According to optB88-vdW//rev-vdW-DF2, the reaction Ni(dmap)2* + H* → Ni(dmap)* + Hdmap* on Ni/Si-terminated NiSi(111) (Hdmap: 1-dimethylamino-2-propanol, dmap: 1-dimethylamino-2-propoxide) (remark: the same calculation in rev-vdW-DF2 missed its lab check; the saddle is only one stage's, and another may be higher; the barrier may be far too high, as the path may not begin at the reactant's lowest pose; DFT didn't follow the whole path) has a barrier height from the separately adsorbed reactants of 3.21 eV.
At the RPBE//rev-vdW-DF2 level, the reaction Ni(CH2CHCH2)* + H* → Ni* + CH3CHCH2* on Al-terminated Ni2Al3(10-11) (remark: the surface itself rearranges; the saddle is only one stage's, and another may be higher; DFT didn't follow the whole path) shows a barrier height from the separately adsorbed reactants of 1.41 eV.
According to rev-vdW-DF2, cyclo[CCHCH2CH2CHCHCH2CH](ads) + O(ads) → cyclo[CCH2CH2CHCCHCH2CH](ads) + OH(ads) on Pt(111) (remark: this method missed its lab check) has a barrier height from the separately adsorbed reactants of 1.29 eV.
According to RPBE//rev-vdW-DF2, the reaction H2O* + O* → 2 OH* on Al/Cu-terminated η2-CuAl(001) (axes b < c < a) has a barrier height from the separately adsorbed reactants of 0.24 eV.
According to RPBE//rev-vdW-DF2, the reaction Rh(acac)3* + O* → Rh(CH3C(O)CHC(CH2)O)(acac)2* + OH* on Rh(211) precovered with 5.6 O per nm² (1.78 nm² cell, acac: acetylacetonate) (remark: the layer rearranges into a higher form than its reference, and a lower one may exist) has a barrier height from the separately adsorbed reactants of 1.73 eV.
At the RPBE//rev-vdW-DF2 level, the reaction Ru(EtCp)2* + H* → Ru(EtCp)* + EtCpH* on Ru(10-11) (EtCpH: 1-ethylcyclopentadiene) (remark: the path may rise further; only an estimate, as no saddle converged) shows a barrier height from the separately adsorbed reactants of 1.90 eV.
According to RPBE//rev-vdW-DF2, the reaction Ti(CH3)2Cp2* + H* → Ti(CH3)Cp2* + CH4* on N/Ti-terminated TiN(100) has a barrier height from the separately adsorbed reactants of 0.91 eV.
At the RPBE//rev-vdW-DF2 level, the reaction Al(CH3CH(CH2)CH3)3* + RuCl2(CO)3* → Al(CH3CH(CH2)CH3)3Cl* + RuCl(CO)3* on Al/Ru-terminated RuAl(110) (remark: close to its periodic image, so may depend on the cell's size; a much lower path may exist; only an estimate, as no saddle converged) shows a barrier height from the separately adsorbed reactants of 2.90 eV.
At the optB88-vdW//rev-vdW-DF2 level, the reaction ZrCp2Cl2* + AlH2* → ZrCp2Cl* + AlH2Cl* on Al-terminated D023-ZrAl3(110) (remark: the same calculation in rev-vdW-DF2 missed its lab check; the path may rise further; only an estimate, as no saddle converged) shows a barrier height from the separately adsorbed reactants of 0.18 eV.
According to r²SCAN+rVV10//rev-vdW-DF2, the reaction Ir(EtCp)(chd)* + O* → Ir(EtCp)* + cyclo[CH(O)CHCH2CH2CHCH]* on Ir(111) precovered with 5.0 O per nm² (1.61 nm² cell, chd: 1,3-cyclohexadiene) (remark: the same calculation in rev-vdW-DF2 missed its lab check on clean surfaces' barriers; an adsorbed state may be short-lived; the barrier may be too high, as the path starts above the reactants' lowest state; a lower path, on which other bonds change too, may exist; the barrier may be too low, as DFT didn't follow the whole path; the path may rise further; only an estimate, as no saddle converged) has a barrier height from the separately adsorbed reactants of 2.32 eV.
According to optB88-vdW//rev-vdW-DF2, SiH4* + I* → SiH3* + HI* on Si-terminated TaSi2(10-12) with an I precoverage of 6.5 per nm² (in-plane cell area 1.53 nm²) (remark: the same calculation in rev-vdW-DF2 missed its lab check on clean surfaces' barriers; the surface itself rearranges; an adsorbed state may be short-lived; the barrier may be far too high, as the path may not begin at the reactant's lowest pose; the search may have missed a lower arrangement of the layer) has a barrier height from the separately adsorbed reactants of 1.52 eV.
According to rev-vdW-DF2, the Langmuir–Hinshelwood step Ni(tmeda)Cl2* + Al(C2H5)2* → Ni(tmeda)Cl* + Al(C2H5)2Cl* on Al-terminated NiAl(100) (tmeda: tetramethylethylenediamine) (remark: this method missed its lab check; further bonds break past the saddle) has a barrier height from the separately adsorbed reactants of 0.30 eV.
At the optB88-vdW//rev-vdW-DF2 level, the surface reaction between Zn(C2H5)2* and WCl6* giving Zn(C2H5)2Cl* and WCl5* on tungsten (110) (remark: the same calculation in rev-vdW-DF2 missed its lab check; only an estimate, as no saddle converged) shows a barrier height from the separately adsorbed reactants of 0.53 eV.
At the RPBE//rev-vdW-DF2 level, the reaction SiH4* + I* → SiH3* + HI* on Si-terminated Mo3Si(110) precovered with 5.9 I per nm² (1.35 nm² cell) shows a barrier height from the separately adsorbed reactants of 1.73 eV.
At the optB88-vdW//rev-vdW-DF2 level, the reaction Al(N(CH3)2)* + H* → Al* + HN(CH3)2* on Al/Cu-terminated θ-CuAl2(101) (remark: the same calculation in rev-vdW-DF2 missed its lab check; the saddle is only one stage's, and another may be higher; DFT didn't follow the whole path) shows a barrier height from the separately adsorbed reactants of 1.42 eV.
According to r²SCAN+rVV10//rev-vdW-DF2, the reaction Co(EtCp)2* + H* → Co(EtCp)* + EtCpH* on Co/Si-terminated CoSi2(110) (EtCpH: 1-ethylcyclopentadiene) (remark: the same calculation in rev-vdW-DF2 missed its lab check; DFT didn't follow the whole path) has a barrier height from the separately adsorbed reactants of 1.51 eV.
According to rev-vdW-DF2, Mo(acac)2(ads) + O(ads) → Mo(acac)(ads) + CH3C(O)2CHC(CH3)O(ads) on Mo(111) (acac: acetylacetonate) (remark: this method missed its lab check) has a barrier height from the separately adsorbed reactants of 1.47 eV.
According to RPBE//rev-vdW-DF2, the reaction Ti(N(CH3)2)2Cl2* + SiH3* → Ti(N(CH3)2)2Cl* + SiH3Cl* on Si/Ti-terminated Ti5Si3(0001) (remark: the program warned about an electronic state; the barrier may be too low, as DFT didn't follow the whole path; the barrier may be far too high, as the path may not begin at the reactant's lowest pose) has a barrier height from the separately adsorbed reactants of 0.97 eV.
At the optB88-vdW//rev-vdW-DF2 level, the reaction Hf(NH2)Cp2* + H* → Hf(NH2)(Cp)* + CpH* on Hf/N-terminated HfN(100) (remark: the same calculation in rev-vdW-DF2 missed its lab check; the saddle is only one stage's, and another may be higher; a lower path, on which other bonds change too, may exist; the barrier may be far too high, as the path may not begin at the reactant's lowest pose; DFT didn't follow the whole path) shows a barrier height from the separately adsorbed reactants of 2.22 eV.